Calculated properties

- LuY2O4I (P4/mmm): DFT-HSE06 magnetization M 0.0 μB per atom
- FeCrO2(OH)2 (Pm): r2SCAN+rVV10 calculated energy band gap 0.8 eV